Crystal; Case; Theory; Remark; Result
gas-phase reaction Ru(EtCp)Et(CO)2 + H2 → Ru(EtCp)H(CO)2 + C2H6; -; CCSD(T)//PBE0-D3(BJ); not checked against measurements; reaction enthalpy at 298 K -75.6 kJ mol⁻¹
ligand redistribution WOF₄(g) + Si₂H₆(g) → WH(O)F₃(g) + SiH₃SiH₂F(g); -; CCSD(T)//ωB97X-D3(BJ); not checked against measurements; enthalpy of reaction at 298 K 14.1 kJ mol⁻¹
gas-phase reaction BCl2(NEtMe) → BCl2(NHMe) + C2H4; -; ωB97M(2)//PBE0-D3(BJ); not checked against measurements; reaction enthalpy at 298 K 82.3 kJ mol⁻¹
the gas-phase reaction AsH2(NEt2) → AsH3 + EtN=CHMe; -; CCSD(T)//PBE0-D3(BJ); not checked against measurements; reaction enthalpy at 298 K 36.2 kJ mol⁻¹
the gas-phase reaction Ru(acac)2(cod) + H2 → RuH(acac)(cod) + Hacac; acac: acetylacetonato, cod: 1,5-cyclooctadiene; PBE0-D3(BJ); not checked against measurements; "reaction enthalpy at 298 K 50.2 kJ mol⁻¹; reaction entropy at a temperature of 298 K and a pressure of 1 bar 102 J/(mol K)"
the gas-phase reaction cyclo[C(CHCH2)CHCHCHCHCH] → cyclo[C(CHCH)CHCHCHCHCH] + H; -; r2SCAN+rVV10//PBE0-D3(BJ); not checked against measurements; reaction enthalpy at 298 K 441.8 kJ mol⁻¹
Cl + SiH₂Cl₂ → HCl + SiHCl₂ (abstraction, gas phase); -; PBE0-D3(BJ)//ωB97X-D3(BJ); -; enthalpy of reaction at 298 K -59.3 kJ mol⁻¹
gas-phase reaction SnMe4 + H2S → SnMe3(SH) + CH4; -; PBE0-D3(BJ); not checked against measurements; "reaction enthalpy at 298 K -92.3 kJ mol⁻¹; reaction entropy at a temperature of 298 K and a pressure of 1 bar 8 J/(mol K)"
the gas-phase reaction Si(nPr)(OMe)3 + H2O → Si(OH)(OMe)3 + C3H8; -; ωB97M(2)//PBE0-D3(BJ); -; reaction enthalpy at 298 K -111.8 kJ mol⁻¹
gas-phase reaction Ti(NEtMe)4 + NH3 → Ti(NH2)(NEtMe)3 + HNEtMe; -; r2SCAN-D4//PBE0-D3(BJ); not checked against measurements; reaction enthalpy at 298 K 9.3 kJ mol⁻¹
ligand redistribution Ga(CH₃)₃(g) + TiCl₄(g) → Ga(CH₃)₂Cl(g) + Ti(CH₃)Cl₃(g); -; PW6B95-D3(BJ)//ωB97X-D3(BJ); not checked against measurements; enthalpy of reaction at 298 K 3.3 kJ mol⁻¹
gas-phase reaction Si2H6 → SiH4 + SiH2; -; r2SCAN+rVV10//PBE0-D3(BJ); the same calculation in ωB97M-V missed its lab check; reaction enthalpy at 298 K 248.4 kJ mol⁻¹